First-principles data

## Sc2ZrMoN4 in Pmmn
r2SCAN results
net magnetic moment: 0.00 μB/atom

## (310) Zr8C5O4 surface in Immm
r2SCAN results
work function: 2.63 eV

## ZnFe2(SeO4)4 in P-1
r2SCAN+U results
remark: the magnetic order is undecided
net magnetic moment: 0.14 μB/atom

## AcPdH3 in Pm-3m
r2SCAN results
density: 9.09 g/cm³
cohesive energy: 3.44 eV/atom
states at Fermi level: 0.183 per eV per atom

## TiNb4S4 in I4/m
r2SCAN results
net magnetic moment: 0.00 μB/atom

## Cs2SnF4 in Cmcm
r2SCAN results
density: 4.20 g/cm³
energy above competing phases: 12 meV/atom
cohesive energy: 3.91 eV/atom

## TaS3 in C2/m
r2SCAN+rVV10 results
net magnetic moment: 0.00 μB/atom

## Cd(HF)F2·H2O in Cmc21
HSE06+D3 results
theoretical least direct gap: 5.94 eV
theoretical band gap with spin-orbit coupling: 5.77 eV
density: 3.59 g/cm³
energy above competing phases: 50 meV/atom